First-principles data

| compound | space group | case | functional | result |
|---|---|---|---|---|
| Mn2CoGe | Imm2 | (011) surface, ending in Mn over Co and, on the other side, ending in Mn over Ge | r2SCAN meta-GGA | mean surface energy 1.71 J/m²; mean tensile surface stress averaged over directions 3.0 N/m |
| UPtGe(101) surface | Imm2 | terminated by a half layer of Pt, with U beneath and, on the other side, terminated by a half layer of Pt, with 2 Ge beneath | r2SCAN meta-GGA | mean surface energy 1.62 J/m²; mean tensile surface stress averaged over directions 0.8 N/m |
| Sc4PtZn2Ga(0001) surface | R-3m | terminated by a half layer of Zn, with Sc beneath | r2SCAN meta-GGA | mean surface energy 1.51 J/m²; mean tensile surface stress averaged over directions 1.9 N/m |
| FeCo3Al2(001) surface | P4/mmm | Co-terminated, with Fe beneath and, on the other side, Al-terminated, with Co and Al beneath | r2SCAN meta-GGA | mean surface energy 2.65 J/m²; mean tensile surface stress averaged over directions 1.3 N/m |
| VW2Al(111) surface | Ama2 | terminated by a half layer of Al, with 2 W beneath and, on the other side, terminated by a half layer of Al, with VW beneath | r2SCAN meta-GGA | mean surface energy 3.14 J/m²; mean tensile surface stress averaged over directions 3.8 N/m |
| CdZnTeSe(20-1) surface | Cc | ZnTe-terminated, with CdSe beneath and, on the other side, CdSe-terminated, with ZnTe beneath | r²SCAN+rVV10 | mean surface energy 0.45 J/m²; mean tensile surface stress averaged over directions 0.3 N/m |
| HfTiP | P-62m | (11-20) surface, ending in Hf over 3 P and, on the other side, ending in 2 Hf over Ti | r2SCAN meta-GGA | mean surface energy 2.20 J/m²; mean tensile surface stress averaged over directions 2.0 N/m |
| YRhPtSi2(001) surface | P4/nmm | Y-terminated, with Si beneath and, on the other side, Pt-terminated, with 2 Si beneath | r2SCAN meta-GGA | mean surface energy 1.94 J/m²; mean tensile surface stress averaged over directions 1.6 N/m |
| LaPt5 | P6/mmm | (10-11) surface, ending in Pt over Pt and LaPt2 and, on the other side, ending in Pt over LaPt2 | r2SCAN meta-GGA | mean surface energy 1.84 J/m²; mean tensile surface stress averaged over directions 1.9 N/m |
| Sr2Bi3(010) surface | Pnna | SrBi-terminated, with Bi beneath and, on the other side, Bi-terminated, with Sr beneath | r²SCAN+rVV10 | mean surface energy 0.59 J/m²; mean tensile surface stress averaged over directions 0.4 N/m |
| Cd3Se2S | Cc | (13-3) surface, ending in Cd3Se2S over Cd3Se2S | r²SCAN+rVV10 | mean surface energy 0.51 J/m²; mean tensile surface stress averaged over directions 0.3 N/m |
| CoIr3 | C2/m | (100) surface, ending in CoIr over 2 Ir and, on the other side, ending in 2 Ir over CoIr | r2SCAN meta-GGA | mean surface energy 2.46 J/m²; mean tensile surface stress averaged over directions 3.6 N/m |
| Ta3W | Immm | (011) surface, ending in Ta over W and, on the other side, ending in Ta over Ta and W | r2SCAN meta-GGA | mean surface energy 3.03 J/m²; mean tensile surface stress averaged over directions 2.9 N/m |
| LuCu5 | F-43m | (100) surface, ending in 2 Cu over Lu and, on the other side, ending in Cu over 2 Cu | r2SCAN meta-GGA | mean surface energy 1.62 J/m²; mean tensile surface stress averaged over directions 0.7 N/m |
| K3ZnH5(110) surface | I4/mcm | K2H2-terminated, with K beneath and, on the other side, K-terminated, with 2 H beneath | r2SCAN meta-GGA | mean surface energy 0.32 J/m²; filled surface states above valence top 0.25 eV; mean tensile surface stress averaged over directions 0.1 N/m |
| La2Ir3Sb4(101) surface | Pnma | La-terminated, with La and Sb beneath and, on the other side, La-terminated, with Ir beneath | r2SCAN meta-GGA | mean surface energy 1.13 J/m²; mean tensile surface stress averaged over directions 0.9 N/m |